Calculated properties

[r²SCAN] GaNbO4 (C2/m): magnetization M = 0.0 μ_B/atom
[r²SCAN+U] FeSb3(PO4)6 (R3) (remark: the magnetic order is undecided): magnetization M = 0.1 μ_B/atom
[r²SCAN] Zr2Fe3Al (P6_3/mmc): magnetization M = 0.0 μ_B/atom
[HSE06+D3] CIF3 (Cmce): magnetization M = 0.0 μ_B/atom
[r²SCAN+U] BaDy2NiO5 (Immm) (remark: 4f moments left out): magnetization M = 0.0 μ_B/atom
[r²SCAN+U] Mn7(PO4)6 (P-1) (remark: the magnetic order is undecided): magnetization M = 0.0 μ_B/atom
[vdW-DF3-opt2] Rh3Te2 (Cmcm): magnetization M = 0.0 μ_B/atom
[r²SCAN] Mg2PtO4 (Imma): magnetization M = 0.0 μ_B/atom
[r²SCAN+rVV10] LaInS3 (Pnma): magnetization M = 0.0 μ_B/atom
[r²SCAN] TiNbC2 (R-3m): magnetization M = 0.0 μ_B/atom
[PBEsol] NaLa5Te8 (I-4): magnetization M = 0.0 μ_B/atom
[r²SCAN] Hf3Zn3C (Fd-3m): magnetization M = 0.0 μ_B/atom
[r²SCAN+rVV10] CePt2B2C (I4/mmm): magnetization M = 0.0 μ_B/atom
[HSE06] Bi2Ge2O7 (C2/m): magnetization M = 0.0 μ_B/atom
[r²SCAN] LiBiSi2O6 (C2/c): magnetization M = 0.0 μ_B/atom
[r²SCAN] TaAu4 (I4/m): magnetization M = 0.0 μ_B/atom